Calculated properties

perovskite LaPdO₃ was studied in r2SCAN meta-GGA, where its unscreened plasma energy of free electrons equals 3.36 eV, its least unscreened plasma energy over polarisations equals 1.92 eV, its lowest plasmon equals 12.04 eV, its sunlight absorbed by an opaque piece equals 62 %, its daylight through a 10 nm film equals 54 % and its width of hyperbolic range equals 0.35 eV. KEuMo2O8 in P-1 was studied in r2SCAN meta-GGA, where its shear modulus equals 27.9 GPa, its Young's modulus equals 71.1 GPa, its Poisson ratio equals 0.27, its density equals 4.88 g/cm³, its hydrostatic bulk modulus equals 51.1 GPa and its universal anisotropy index equals 0.38. Ni₂RuCu in P4/mmm was studied in r2SCAN meta-GGA, where its states at the Fermi level per eV per atom of its element (Ni 3d) equals 0.81, its states at the Fermi level per eV per atom of its element (Ru 4d) equals 1.22 and its states at the Fermi level per eV per atom of its element (Cu 3d) equals 0.15. Within r2SCAN shifted to the HSE06 gap, Na₃AgS₂ in Ibam is found to have a refractive index at long wavelengths of 1.98, an electronic permittivity of 3.92, a refractive index at 589 nm of 2.07, a birefringence at long wavelengths of 0.058, a birefringence at 589 nm of 0.060 and a Abbe number of 15. LiCd4F10 in C2/m was studied in r2SCAN meta-GGA, where its nearest neighbours (F–F) equals 1.93 Å, its nearest neighbours (Li–F) equals 1.96 Å and its nearest neighbours (Cd–F) equals 2.33 Å. CaLa₃Se₄ in Cmmm was studied in r2SCAN+rVV10, where its shear modulus equals 37.2 GPa, its Young's modulus equals 94.8 GPa, its Poisson ratio equals 0.27, its density equals 5.82 g/cm³, its hydrostatic bulk modulus equals 69.7 GPa and its universal anisotropy index equals 2.2. AcAgSeS in R3̄m was studied in r2SCAN+rVV10, where its band centre from the valence band top (filled shells, Se 4p) equals -2.15 eV, its electrons per atom (filled shells, S 3p) equals 4.6 and its band centre from the valence band top (filled shells, S 3p) equals -1.76 eV. C₅H₄N₂O₅Sr in P2₁/c was studied in HSE06 hybrid DFT, where its calculated band gap equals 4.8 eV. Ti₃TaCo₂ in P4/mmm was studied in r2SCAN meta-GGA, where its colour CIELAB (L*) equals 77, its colour CIELAB (a*) equals 2, its colour CIELAB (b*) equals -1 and its colour CIELAB (C*) equals 3. Ca3In11 in Immm was studied in r2SCAN meta-GGA, where its volume equals 27 Å³/atom. Within r2SCAN+rVV10, K4BaP2S8 in Ibam is found to have an electrons per atom (filled shells, K 3p) of 6.0, a band centre from the valence band top (filled shells, K 3p) of -13.01 eV, an electrons per atom (filled shells, Ba 5p) of 6.0, a band centre from the valence band top (filled shells, Ba 5p) of -11.63 eV, an electrons per atom (filled shells, P 3p) of 2.8 and an electrons per atom (filled shells, S 3p) of 4.9. CsRb2Au3Sb2 in R-3m was studied in r2SCAN+rVV10, where its energy above hull equals 0.0 meV/atom, its cohesive energy equals 2.97 eV/atom, its density equals 7.14 g/cm³ and its formation energy with spin-orbit coupling equals -0.527 eV/atom.